DFT results

formula	case	method	remark	segregation energy from a substitutional site in bulk NiAl (negative if bound) [eV]
Σ5 (310)[001] symmetric tilt coincidence-site-lattice boundary in CsCl-type NiAl with Zn occupying the Ni site	substituting for Ni 1.2 Å from the boundary plane, one solute atom per 0.78 nm²	r²SCAN	not checked against measurements	-0.64